r²SCAN on r²SCAN+rVV10 geometries run on V-doped 2H-MoTe2 (P63/mmc) with 4.17% of Mo sites substituted (5.4×10²⁰ cm⁻³), layered bulk, periodic dopants (q = 0), undoped r2SCAN+rVV10 cell, w/o SOC (remark: the same calculation in HSE06 missed its lab check) finished: m*_opt along c (rigid-band model of the undoped host at the same hole density) = 2.08 m_e, m*_opt ⊥ c (rigid-band model of the undoped host at the same hole density) = 1.04 m_e
TASK on r²SCAN geometries run on Ta-doped anatase TiO2 (I41/amd) with 1.56% of the Ti sites substituted (4.6×10²⁰ cm⁻³), periodic charge-neutral doping, pristine r2SCAN lattice constants, SOC not included (remark: the same calculation in HSE06 missed its lab check) finished: optical effective mass for E ∥ c (pure host, rigid bands, equal electron count) = 5.26 m_e, optical mass tensor component normal to c for undoped host bands rigidly filled to the same electron density = 0.570 m_e
r2SCAN run on InGaZnO4 (space group R3m) with 4% Ge substitution on the Zn sublattice (4.9×10²⁰ cm⁻³), gallium and zinc occupying different crystal layers, neutral dopant superlattice, r2SCAN cell parameters of the undoped host, SOC excluded (remark: the same calculation in HSE06 missed its lab check) finished: optical effective mass for E ∥ c (pure host, rigid bands, equal electron count) = 0.424 m_e, optical mass tensor component normal to c for undoped host bands rigidly filled to the same electron density = 0.411 m_e
TASK on r²SCAN+rVV10 geometries run on Sb-doped 2H-WS2 (P63/mmc) with 2.08% of S sites substituted (7.7×10²⁰ cm⁻³), layered bulk, periodic dopants (q = 0), undoped r2SCAN+rVV10 cell, w/o SOC (remark: the same calculation in HSE06 missed its lab check) finished: m*_opt along c (rigid-band model of the undoped host at the same hole density) = 0.923 m_e, m*_opt ⊥ c (rigid-band model of the undoped host at the same hole density) = 0.698 m_e
LAK on r²SCAN geometries run on Te-doped GaAlAs2 (P-4m2, 3.12% of As sites substituted, 6.8×10²⁰ cm⁻³), ordered alloy supercell, periodic charge-neutral doping, pristine r2SCAN lattice constants, SOC not included (remark: the same calculation in HSE06 missed its lab check) finished: optical effective mass for E ∥ c (pure host, rigid bands, equal electron count) = 0.395 m_e, optical mass tensor component normal to c for undoped host bands rigidly filled to the same electron density = 0.337 m_e